Computed values

Compound, Symmetry, Theory, Result
PtIrCrV, Pmmm, DFT-r2SCAN, interband imaginary permittivity ε″ at 3 eV 28; interband imaginary permittivity ε″ at 5 eV 7.8
Au5Li3, Cmmm, DFT-r2SCAN, interband imaginary permittivity ε″ at 0.5 eV 106; interband imaginary permittivity ε″ at 0.75 eV 71; interband imaginary permittivity ε″ at 1 eV 45; interband imaginary permittivity ε″ at 1.25 eV 28; interband imaginary permittivity ε″ at 1.5 eV 15; interband imaginary permittivity ε″ at 2 eV 8.2
Hf3Zr2Pt3, P63/mcm, DFT-r2SCAN, interband imaginary permittivity ε″ at 3 eV 13; interband imaginary permittivity ε″ at 5 eV 13
Y2AgSe, R-3m, r2SCAN+rVV10, interband imaginary permittivity ε″ at 0.5 eV 53; interband imaginary permittivity ε″ at 0.75 eV 43; interband imaginary permittivity ε″ at 1 eV 27; interband imaginary permittivity ε″ at 1.25 eV 13; interband imaginary permittivity ε″ at 1.5 eV 5.8; interband imaginary permittivity ε″ at 2 eV 6.1
Pd6S, P-31c, DFT-r2SCAN, interband imaginary permittivity ε″ at 0.5 eV 65; interband imaginary permittivity ε″ at 0.75 eV 47; interband imaginary permittivity ε″ at 1 eV 44; interband imaginary permittivity ε″ at 1.25 eV 39; interband imaginary permittivity ε″ at 1.5 eV 28; interband imaginary permittivity ε″ at 2 eV 20
Al2ZnAg4, R-3m, DFT-r2SCAN, interband imaginary permittivity ε″ at 3 eV 12; interband imaginary permittivity ε″ at 5 eV 2.9
Zr4ScP5, I4/mmm, DFT-r2SCAN, interband imaginary permittivity ε″ at 3 eV 11; interband imaginary permittivity ε″ at 5 eV 9.6
Zr3Te4, C2/m, r2SCAN+rVV10, interband imaginary permittivity ε″ at 0.5 eV 34; interband imaginary permittivity ε″ at 0.75 eV 38; interband imaginary permittivity ε″ at 1 eV 21; interband imaginary permittivity ε″ at 1.25 eV 11; interband imaginary permittivity ε″ at 1.5 eV 7.7; interband imaginary permittivity ε″ at 2 eV 7.1
Cu3RhCa2Ge4, P-4m2, DFT-r2SCAN, interband imaginary permittivity ε″ at 3 eV 8.1; interband imaginary permittivity ε″ at 5 eV 8.0
TiRe, Pm-3m, DFT-r2SCAN, interband imaginary permittivity ε″ at 0.5 eV 29; interband imaginary permittivity ε″ at 0.75 eV 26; interband imaginary permittivity ε″ at 1 eV 28; interband imaginary permittivity ε″ at 1.25 eV 32; interband imaginary permittivity ε″ at 1.5 eV 9.9; interband imaginary permittivity ε″ at 2 eV 13
Ir4Rh5, I4/mmm, DFT-r2SCAN, interband imaginary permittivity ε″ at 3 eV 16; interband imaginary permittivity ε″ at 5 eV 3.9
GaPtSc, Pnma, DFT-r2SCAN, interband imaginary permittivity ε″ at 3 eV 12; interband imaginary permittivity ε″ at 5 eV 9.1
NiAs-type SnCu, -, DFT-r2SCAN, interband imaginary permittivity ε″ at 3 eV 6.9; interband imaginary permittivity ε″ at 5 eV 4.5
Al5Rh6Ti, Cmmm, DFT-r2SCAN, interband imaginary permittivity ε″ at 3 eV 17; interband imaginary permittivity ε″ at 5 eV 8.0
V2ZrP, Cmcm, DFT-r2SCAN, interband imaginary permittivity ε″ at 3 eV 18; interband imaginary permittivity ε″ at 5 eV 9.3
Bi2MgCa, P4/nmm, r2SCAN+rVV10, interband imaginary permittivity ε″ at 0.5 eV 3.2; interband imaginary permittivity ε″ at 0.75 eV 3.6; interband imaginary permittivity ε″ at 1 eV 2.3; interband imaginary permittivity ε″ at 1.25 eV 2.2; interband imaginary permittivity ε″ at 1.5 eV 2.1; interband imaginary permittivity ε″ at 2 eV 6.4
Pt3MgSr3, Cmcm, DFT-r2SCAN, interband imaginary permittivity ε″ at 3 eV 8.7; interband imaginary permittivity ε″ at 5 eV 4.7
Ga11PdCa, C2/m, DFT-r2SCAN, interband imaginary permittivity ε″ at 3 eV 13; interband imaginary permittivity ε″ at 5 eV 3.8
Ta4SiTe4, Pbam, r2SCAN+rVV10, interband imaginary permittivity ε″ at 0.5 eV 5.9; interband imaginary permittivity ε″ at 0.75 eV 4.6; interband imaginary permittivity ε″ at 1 eV 5.4; interband imaginary permittivity ε″ at 1.25 eV 10; interband imaginary permittivity ε″ at 1.5 eV 12; interband imaginary permittivity ε″ at 2 eV 13
Ag2CaP2, I4/mmm, DFT-r2SCAN, interband imaginary permittivity ε″ at 0.5 eV 15; interband imaginary permittivity ε″ at 0.75 eV 11; interband imaginary permittivity ε″ at 1 eV 10; interband imaginary permittivity ε″ at 1.25 eV 11; interband imaginary permittivity ε″ at 1.5 eV 9.6; interband imaginary permittivity ε″ at 2 eV 12
Sc6YS8, Fm-3m, DFT-r2SCAN, interband imaginary permittivity ε″ at 3 eV 1.4; interband imaginary permittivity ε″ at 5 eV 6.6
RuB, Immm, DFT-r2SCAN, interband imaginary permittivity ε″ at 0.5 eV 30; interband imaginary permittivity ε″ at 0.75 eV 18; interband imaginary permittivity ε″ at 1 eV 12; interband imaginary permittivity ε″ at 1.25 eV 9.2; interband imaginary permittivity ε″ at 1.5 eV 8.0; interband imaginary permittivity ε″ at 2 eV 7.2
ordered Zr0.5Ti0.5Sb0.5P0.5, P-3m1, DFT-r2SCAN, interband imaginary permittivity ε″ at 0.5 eV 58; interband imaginary permittivity ε″ at 0.75 eV 42; interband imaginary permittivity ε″ at 1 eV 35; interband imaginary permittivity ε″ at 1.25 eV 27; interband imaginary permittivity ε″ at 1.5 eV 21; interband imaginary permittivity ε″ at 2 eV 17
Ga4LaSr, P6/mmm, DFT-r2SCAN, interband imaginary permittivity ε″ at 0.5 eV 23; interband imaginary permittivity ε″ at 0.75 eV 18; interband imaginary permittivity ε″ at 1 eV 20; interband imaginary permittivity ε″ at 1.25 eV 25; interband imaginary permittivity ε″ at 1.5 eV 21; interband imaginary permittivity ε″ at 2 eV 15
ScNiSr2PO3, P4/nmm, DFT-r2SCAN, interband imaginary permittivity ε″ at 0.5 eV 0.14; interband imaginary permittivity ε″ at 0.75 eV 0.14; interband imaginary permittivity ε″ at 1 eV 0.20; interband imaginary permittivity ε″ at 1.25 eV 0.20; interband imaginary permittivity ε″ at 1.5 eV 1.6; interband imaginary permittivity ε″ at 2 eV 2.4
Zr3SbN, Cmcm, DFT-r2SCAN, interband imaginary permittivity ε″ at 0.5 eV 58; interband imaginary permittivity ε″ at 0.75 eV 44; interband imaginary permittivity ε″ at 1 eV 33; interband imaginary permittivity ε″ at 1.25 eV 27; interband imaginary permittivity ε″ at 1.5 eV 29; interband imaginary permittivity ε″ at 2 eV 19
AlAg2CuY4, R-3m, DFT-r2SCAN, interband imaginary permittivity ε″ at 0.5 eV 69; interband imaginary permittivity ε″ at 0.75 eV 31; interband imaginary permittivity ε″ at 1 eV 19; interband imaginary permittivity ε″ at 1.25 eV 15; interband imaginary permittivity ε″ at 1.5 eV 13; interband imaginary permittivity ε″ at 2 eV 12
Ru2Ge, Pnma, DFT-r2SCAN, interband imaginary permittivity ε″ at 3 eV 19; interband imaginary permittivity ε″ at 5 eV 9.3
La2Pd3Zn4Al, P-4m2, DFT-r2SCAN, interband imaginary permittivity ε″ at 3 eV 8.5; interband imaginary permittivity ε″ at 5 eV 5.6
MgLa6Te8, Fm-3m, r2SCAN+rVV10, interband imaginary permittivity ε″ at 3 eV 4.1; interband imaginary permittivity ε″ at 5 eV 9.1
body-centered cubic tantalum, -, DFT-r2SCAN, interband imaginary permittivity ε″ at 3 eV 14; interband imaginary permittivity ε″ at 5 eV 14
Ga4AuCa5, P4/mmm, DFT-r2SCAN, interband imaginary permittivity ε″ at 0.5 eV 60; interband imaginary permittivity ε″ at 0.75 eV 29; interband imaginary permittivity ε″ at 1 eV 17; interband imaginary permittivity ε″ at 1.25 eV 14; interband imaginary permittivity ε″ at 1.5 eV 17; interband imaginary permittivity ε″ at 2 eV 8.4